| crystal | symmetry | theory | remark | result |
|---|---|---|---|---|
| Ti2Pd2In | P4/mbm | r2SCAN meta-GGA | the magnetic order is undecided | size of the spin polarisation at Fermi level 28 % |
| MnCoGe | Pnma | r2SCAN meta-GGA | - | size of the spin polarisation at Fermi level 85 % |
| Ba-Y-Ir compound BaYIr$_4$ | F$\bar{4}$3m | r2SCAN meta-GGA | the magnetic order is undecided | size of the spin polarisation at Fermi level 20 %; lead of parallel spins over the best other order 0.0 meV per magnetic atom |
| SrCa2 | I4/mmm | r2SCAN meta-GGA | the magnetic order is undecided | size of the spin polarisation at Fermi level 6 %; lead of parallel spins over the best other order 0.0 meV per magnetic atom |
| ZrHg | P4/mmm | r2SCAN+rVV10 | - | size of the spin polarisation at Fermi level 22 % |
| FeNiAs | P-62m | r2SCAN meta-GGA | the magnetic order is undecided | size of the spin polarisation at Fermi level 17 % |
| TiAu4 | I4/m | r2SCAN meta-GGA | the magnetic order is undecided | size of the spin polarisation at Fermi level 45 % |
| CsScCl$_3$ (cesium scandium chloride) | P6$_3$/mmc | r2SCAN+rVV10 | - | size of the spin polarisation at Fermi level 45 % |